DFT results

Task: estimate the GGA-PBEsol result for CdTiO3 [P-1] (on the lattice of CuTiO3).
Answer: m$_h$* (harmonic average over directions) 1.545 m_0

Q: What does HSE06 hybrid DFT give for AgSeO3 [P2_1/m] (remark: doubtful)?
A: The m$_h$* (harmonic average over directions) is 2.393 m_0.

Q: What does rVV10 give for C7H6N2 [P21] (remark: doubtful)?
A: The m$_h$* (harmonic average over directions) is 6.605 m_0.

Q: What does TASK give for C$_{10}$H$_{12}$N$_4$O$_5$S [P1, triclinic] (remark: doubtful)?
A: The m$_h$* (harmonic average over directions) is 5.229 m_0.

Q: What does rVV10 give for C$_2$H$_4$N$_2$Te$_2$ [P2$_1$/c, monoclinic] (remark: doubtful)?
A: The m$_h$* (harmonic average over directions) is 0.940 m_0.

Q: What does GGA-PBEsol give for LiLuNiGe [F$\bar{4}$3m, cubic]?
A: The m$_h$* (harmonic average over directions) is 0.297 m_0, the Voigt–Reuss–Hill shear modulus is 60.89 GPa, the Hill-averaged Young's modulus is 153.2 GPa, the single-crystal elastic constant C11 is 172.2 GPa and the single-crystal elastic constant C12 is 72.16 GPa.

Task: estimate the r2SCAN meta-GGA result for LuGaCl$_6$ [C2, monoclinic].
Answer: m$_h$* (harmonic average over directions) 1.973 m_0

Q: What does HLE16 give for Pb$_3$Zn$_3$S$_2$Se$_4$ [P$\bar{3}$m1, trigonal]?
A: The m$_h$* (harmonic average over directions) is 0.287 m_0.

Q: What does r2SCAN meta-GGA give for HfSnPt2S8 [C2/c]?
A: The m$_h$* (harmonic average over directions) is 0.922 m_0 and the E − E(C2/m order, 67% unlike pairs) is -8.546 meV atom⁻¹.

Task: estimate the GGA-PBEsol result for ordered Cs$_3$Ta$_{0.5}$Nb$_{0.5}$Se$_4$ [P$\bar{4}$3m, cubic].
Answer: m$_h$* (harmonic average over directions) 1.541 m_0, single-crystal elastic constant C11 34.19 GPa, single-crystal elastic constant C12 2.80 GPa, single-crystal elastic constant C44 -4.86 GPa and median photon energy of the optical transitions 5.363 eV

Task: estimate the GGA-PBEsol result for YZrNO$_2$ [I2$_1$2$_1$2$_1$, orthorhombic] (P = 8 GPa).
Answer: m$_h$* (harmonic average over directions) 1.041 m_0

Q: What does GGA-PBEsol give for Li$_3$Nb$_2$S$_{11}$ [C2/c, monoclinic]?
A: The m$_h$* (harmonic average over directions) is 1.361 m_0, the Voigt–Reuss–Hill shear modulus is 6.12 GPa, the Hill-averaged Young's modulus is 15.71 GPa, the Hill-averaged Poisson ratio is 0.283 and the longitudinal wave speed c$_L$ in a polycrystal is 2.791 km/s.